[HISS] O dangling bond (backed by two Hf) near the interface of amorphous HfO₂ on monolayer WSe₂, 1.5 Å into the a-HfO₂ from interface 1 (remark: one site in one model; shallow levels aren't counted; a metastable neutral radical may be missing): stable charge state q for all Fermi levels in the gap of the WSe₂ monolayer = -1 e